amorphous SiO2 with 4.1 Si-CH3 per nm², C atom (in a molecule with no bond to the surface; bonded to 2 H and 2 C) of intact adsorbed Si(nPr)(OMe)3, coverage 0.69 per nm² by PBEsol ΔSCF on r²SCAN+rVV10 geometries (remark: not checked against measurements; one small patch, and a learned potential made the glass) -> core-level C 1s binding-energy shift (relative to C bonded to 2 H and 2 C in gaseous Si(nPr)(OMe)3) -1.02 eV
hydroxylated (-111) surface of monoclinic HfO2 with 2.3 terminal and 2.3 bridging OH groups per nm², C atom (in C5MoO5; bonded to O and Mo; C-O 1.15 Å, C-Mo 1.97 Å) of the adsorbed product of the step Mo(CO)6 → Mo(CO)5* + CO, coverage 0.76 × 10¹⁴ cm⁻² by PBEsol ΔSCF on r²SCAN+rVV10 geometries (remark: not checked against measurements; the product may have lower forms) -> core-level C 1s binding-energy shift (relative to C bonded to O and Mo in gaseous hexacarbonylmolybdenum) -1.89 eV
(2×2)-O_hcp/Ru(0001) at θ_O = 0.25, C atom (bonded to O and S, and to 3 Ru of the surface) of intact adsorbed COS, coverage 0.99 × 10¹⁴ cm⁻² by RPBE ΔSCF on r²SCAN+rVV10 geometries (remark: not checked against measurements; partly dissociated, with a bond stretched by over 18%; at best metastable, as a reacted form is lower) -> C 1s BE shift (adsorbate-free surface WF added, ref. C bound to O and S in COS gas) -4.50 eV